Simulation summary

Pt12Zn3Ge [P4/mmm] by r²SCAN => interband ε2 (3 eV) 17, interband ε2 (5 eV) 5.5